Calculated properties

chlorinated monoclinic HfO2(-111) with 2.3 terminal Cl per nm² and 6.9 bridging Cl per nm², recoil ejection of HfCl from the surface, Hf at z_top − 2.30 Å (z_top = highest atom), HfCl kicked as one unit along the outward normal, bonded to the surface via 5 Hf-O and 1 Hf-Cl, A = 1.31 nm², T = 0 K; r2SCAN meta-GGA; mean length of its Hf-O bonds to the surface (before the kick) 2.11 Å; length of its Hf-Cl bond to the surface (before the kick) 2.72 Å; Hf-Cl bond length within the group (before the kick) 2.42 Å; total Bader charge of the group (before the kick) 1.91 e; Bader charge of the kicked Hf (before the kick) 2.57 e; mean Bader charge of the Cl bonded to it (before the kick) -0.65 e